r2SCAN with HSE06 band edges run on O-terminated diamond(111) with a ZrW2 overlayer (remark: this method failed its lab check) finished: electron injection barrier = 3.54 eV, hole injection barrier = 1.76 eV
r2SCAN+rVV10 with HSE06 band edges run on MgTiO3(0001) (R-3)/K3As(0001) (P6_3/mmc) finished: VBO (film relative to the substrate) = -4.09 eV, CBO (film relative to the substrate) = 0.45 eV
r2SCAN with hybrid band edges run on amorphous Al0.7Zn0.3O1.35 on 4H-SiC (remark: a learned potential made the glass) finished: valence-band offset ΔEv (barrier for holes) = 2.87 eV
r2SCAN+rVV10 with HSE06 band edges run on Al2O3(01-12) (R-3c)/ZnO2H2(001) (P2_12_12_1) finished: VBO (film relative to the substrate) = 0.75 eV, CBO (film relative to the substrate) = 4.02 eV
DFT (r2SCAN) run on crystalline WZrC2 in contact with a-Al2O3, with 7 O/nm² at the interface (remark: a learned potential made the glass; this method failed its lab check) finished: gate electrode EWF = 4.358 eV
r2SCAN+rVV10 run on W0.5Mo0.5Se2/SnS2 heterobilayer finished: binding energy Eb = 14.82 meV/Å^2, interlayer distance d = 3.456 Å, interfacial dipole step ΔV = -0.025 eV
r2SCAN+rVV10 with HSE06 band edges run on Pnnm FeAs2(101) on Pm-3m SrZrO3(100) finished: VBO (film relative to the substrate) = 2.38 eV, CBO (film relative to the substrate) = -1.14 eV
r2SCAN+rVV10 with HSE06 band edges run on Co2MnGe(100) (Fm-3m)/MgO(100) (Fm-3m) (remark: this method failed a lab check: a barrier's change between two metals on one substrate) finished: electron injection barrier = 2.93 eV, hole injection barrier = 3.76 eV
r2SCAN+rVV10 run on Er(0001) (P6_3/mmc)/YbSi2(11-20) (P6/mmm) finished: work of separation per unit area = 2.41 J/m^2, shortest nearest-neighbour distance across the interface = 2.78 Å
r2SCAN+rVV10 run on TaAs2(20-1) (C2/m)/TiN(100) (Fm-3m) finished: work of separation per unit area = 1.40 J/m^2, shortest nearest-neighbour distance across the interface = 2.72 Å, Φ(film) − Φ(substrate) = 2.49 eV
r2SCAN+rVV10 run on PtSn2(110) (Fm-3m)/ScPdSb(110) (F-43m) (remark: this method failed a lab check: work of separation) finished: work of separation per unit area = 2.04 J/m^2
r2SCAN+rVV10 run on Mo(111) (Im-3m)/Bi2Te2Se(0001) (R-3m) (remark: this method failed a lab check: work of separation) finished: work of separation per unit area = 1.97 J/m^2
r2SCAN+rVV10 with HSE06 band edges run on ZnAl2S4(110) (Fd-3m)/Cu2O(110) (Pn-3m) finished: VBO (film relative to the substrate) = -1.34 eV, CBO (film relative to the substrate) = 0.12 eV
r2SCAN+rVV10 with HSE06 band edges run on Cmcm CaSO4(100) on F-43m HfPdSn(110) finished: VBO (film relative to the substrate) = -4.79 eV, CBO (film relative to the substrate) = 2.85 eV
r2SCAN+rVV10 run on AgMg(110) on Ni2Si(210) (Co2Si structure) finished: interface separation energy = 2.68 J/m^2, work of adhesion (capped at twice the metal surface energy) = 2.18 J/m^2, contact angle (CA) = 0 degrees, equilibrium interfacial distance d0 = 2.01 Å
r2SCAN+rVV10 with HSE06 band edges run on Pd(001) coating on In2O3(110) (bixbyite structure) finished: electron injection barrier = 0.27 eV
r2SCAN+rVV10 run on TiB2(10-11) (P6/mmm)/MgAl2C2(0001) (P-3m1) (remark: this method failed a lab check: work of separation) finished: work of separation per unit area = 2.28 J/m^2
r2SCAN+rVV10 run on Ni3Sn4(20-1) (C2/m)/LaOS(111) (Cmce) (remark: this method failed a lab check: work of separation) finished: work of separation per unit area = 1.13 J/m^2
HSE06 with spin–orbit coupling run on AlSb0.3125As0.6875/In0.125Ga0.875As0.875Sb0.125 heterostructure on AlSb0.3125As0.6875(110) finished: CBO (second layer relative to the first layer) = -0.591 eV, VBO (first layer relative to the second layer) = -0.325 eV, theoretical bandgap of the first layer = 1.603 eV, theoretical bandgap of the second layer = 0.687 eV
r2SCAN+rVV10 run on P6/mmm AlB2(10-11) on P4/nmm AgLaOS(102) (remark: this method failed a lab check: work of separation) finished: work of separation per unit area = 1.43 J/m^2
r2SCAN+rVV10 run on AgGaTe2(110) (I-42d)/SrBi2O4(100) (C2/m) finished: work of separation per unit area = 0.25 J/m^2, shortest nearest-neighbour distance across the interface = 1.93 Å, interface dipole barrier = 2.00 eV
DFT (r2SCAN) run on Sn in Pt at 700 K finished: segregation energy at the most favourable site = -0.490 eV, solute misfit volume = 3.772 Å^3
r2SCAN with HSE06 band edges run on largely disordered Tl3Mo in contact with a-Al2O3, with 4.5 O/nm² at the interface (remark: a learned potential made the glass; doubtful) finished: hole injection barrier = 3.645 eV
DFT (r2SCAN) run on c-BN(110) with a Ti5Si3 overlayer finished: energy per unit interface area = 2.88 J/m^2